compound  system  functional  remark  fragmentation energy at 0 K [eV]
gas-phase dissociation SnCl2(OtBu)⁺ → SnCl2 + OtBu⁺ (rearranged)  -  ωB97M-V//ωB97X-D3(BJ)  not checked against measurements; the ion is at best metastable  -0.76
gas-phase dissociation Zr(CH2SiMe3)Cl3⁻ → Zr(CH2SiMe3)Cl2⁻ + Cl  -  ωB97M-V//ωB97X-D3(BJ)  not checked against measurements; a ground state's spin is unsure  5.24
the gas-phase dissociation SiCpMe⁺ → SiMe⁺ + Cp  -  ωB97M-V//ωB97X-D3(BJ)  not checked against measurements  2.73
reaction HfHCl⁺(g) → HfCl(g) + H⁺(g)  -  ωB97M-V//ωB97X-D3(BJ)  not checked against measurements  9.06
the gas-phase dissociation WCl5(OiPr)⁻ → WCl5⁻ + OiPr  -  ωB97M-V//ωB97X-D3(BJ)  not checked against measurements; far from the other functionals  3.15
P(SiH$_{3}$)⁻ + SiH$_{3}$ dissociation channel of gas-phase P(SiH$_{3}$)$_{2}$⁻  -  ωB97M-V//ωB97X-D3(BJ)  not checked against measurements  3.65
gas-phase dissociation Pd(allyl)F⁻ → Pd(allyl) + F⁻  -  ωB97M-V//ωB97X-D3(BJ)  not checked against measurements  2.29
the gas-phase dissociation HfMe4⁻ → HfMe3 + CH3⁻  -  ωB97M-V//ωB97X-D3(BJ)  not checked against measurements; the ion is at best metastable  3.22
the gas-phase dissociation MoBr2(CO)⁻ → MoBr(CO)⁻ + Br  -  ωB97M-V//ωB97X-D3(BJ)  not checked against measurements  4.04
gas-phase dissociation AlMe2(OEt)⁺ → AlMe2 + OEt⁺ (rearranged)  -  ωB97M-V//ωB97X-D3(BJ)  not checked against measurements  2.30
the gas-phase dissociation Pb(OH)3⁻ → Pb(OH)2⁻ + OH  -  ωB97M-V//ωB97X-D3(BJ)  not checked against measurements  3.84
the gas-phase dissociation SiF(OMe)2⁻ → SiF(OMe)⁻ + OCH3  -  ωB97M-V//ωB97X-D3(BJ)  not checked against measurements  4.52
the gas-phase dissociation IrI(CO)⁺ → Ir(CO) + I⁺  -  ωB97M-V//ωB97X-D3(BJ)  not checked against measurements; includes a large, rough spin-orbit shift  3.89
the gas-phase dissociation V(O)Me2⁻ → VMe2⁻ + O  -  ωB97M-V//ωB97X-D3(BJ)  not checked against measurements; unsure, as CCSD(T) disagrees  7.32
bond cleavage in gaseous InHF$_{2}$⁻ yielding InHF⁻ and a neutral F atom  -  ωB97M-V//ωB97X-D3(BJ)  not checked against measurements  4.29
the gas-phase dissociation WF4Cl⁺ → WF3Cl + F⁺  -  ωB97M-V//ωB97X-D3(BJ)  not checked against measurements; a ground state's spin is unsure  13.21
gas-phase dissociation Ta(O)Me⁻ → TaO + CH3⁻  -  ωB97M-V//ωB97X-D3(BJ)  not checked against measurements  3.79
the gas-phase dissociation CoH(CO)4⁻ (rearranged) → CoH(CO)3⁻ + CO  -  ωB97M-V//ωB97X-D3(BJ)  not checked against measurements; the double hybrid and the other functionals disagree  0.14
SnH⁻ + NH$_{2}$ dissociation channel of gas-phase SnH(NH$_{2}$)⁻  -  ωB97M-V//ωB97X-D3(BJ)  not checked against measurements  2.58
bond cleavage in gaseous CrBr$_{4}$⁻ yielding CrBr$_{3}$⁻ and a neutral Br atom  -  ωB97M-V//ωB97X-D3(BJ)  not checked against measurements; unsure, as CCSD(T) disagrees  1.93
MoSF$_{4}$⁻(g) → MoSF$_{3}$(g) + F⁻(g)  -  ωB97M-V//ωB97X-D3(BJ)  not checked against measurements  4.29
the gas-phase dissociation SiCl(OSiH3)⁺ → Si(OSiH3)⁺ + Cl  -  ωB97M-V//ωB97X-D3(BJ)  not checked against measurements  1.69
dissociation of Fe(PF$_{3}$)⁺ into Fe⁺ and PF$_{3}$ in the gas phase  -  ωB97M-V//ωB97X-D3(BJ)  not checked against measurements; a ground state's spin is unsure  1.55
NH$_{2}$⁺ formation by elimination of neutral V(NH$_{2}$)$_{2}$ from gas-phase V(NH$_{2}$)$_{3}$⁺  -  ωB97M-V//ωB97X-D3(BJ)  not checked against measurements  7.47
the gas-phase dissociation C3F6⁺ → C2F3⁺ + CF3  parent molecule: hexafluoropropene  ωB97M-V//ωB97X-D3(BJ)  not checked against measurements; a ground state's spin is unsure  4.36
[Ti(NH$_{3}$)]⁺ → [NH$_{3}$]⁺ + Ti (gas phase)  -  ωB97M-V//ωB97X-D3(BJ)  not checked against measurements; a ground state's spin is unsure  5.47
reaction ScCl$_{2}$(SH)⁺(g) → ScCl(SH)(g) + Cl⁺(g)  -  ωB97M-V//ωB97X-D3(BJ)  not checked against measurements  8.48
Cl atom loss from gas-phase AlCl2Br⁻ to give AlClBr⁻  -  ωB97M-V//ωB97X-D3(BJ)  not checked against measurements  3.77
the gas-phase dissociation SnMe2(OMe)2⁻ → SnMe2(OMe) + OCH3⁻  -  ωB97M-V//ωB97X-D3(BJ)  not checked against measurements  2.12
gas-phase dissociation SbH2(OiPr)⁺ → SbH(OiPr) + H⁺  -  ωB97M-V//ωB97X-D3(BJ)  not checked against measurements; the ion is at best metastable  7.39
reaction BiI$_{2}$⁺(g) → BiI(g) + I⁺(g)  -  ωB97M-V//ωB97X-D3(BJ)  not checked against measurements  4.10
the gas-phase dissociation Si(NEtMe)(OMe)2⁺ → Si(NEtMe)(OMe)⁺ + OCH3  -  ωB97M-V//ωB97X-D3(BJ)  not checked against measurements  5.10